First-principles data

Calculations on gas-phase SiFClI fragmenting into SiClI and atomic fluorine with r2SCAN-D4//ωB97X-D3(BJ) (remark: not checked against measurements) yield a bond dissociation energy at 0 K of 4.91 eV.